Cu₅Au₄Al(201) surface in P-1; r²SCAN; surface energy: 1.1 J/m²
Bi₂ScS₄Br(102) surface in Pnma; r2SCAN+rVV10; surface energy: 0.2 J/m²
MgAg₃In₃(2-1-13) surface in R-3; r²SCAN; surface energy: 0.7 J/m²
ZnNi₄O₅(101) surface in C2/m; r²SCAN; surface energy: 1.1 J/m²